We ran r2SCAN on Mg8ZnN6 (P6_3/mcm) and found that its bulk modulus is 121 GPa. We ran r2SCAN on CsAsTeO6 (Imma) and found that its bulk modulus is 146 GPa.